2-atom Mg nanocluster on the (101) face of α-cristobalite SiO2 carrying 2.4 Me3SiO groups/nm² and 2.4 OH groups/nm², no chemical reaction with the support by r²SCAN+rVV10 (remark: this method missed its lab check; an atom lies within the surface) -> total energy difference, heaped or upright configuration minus flat-lying configuration -0.07 eV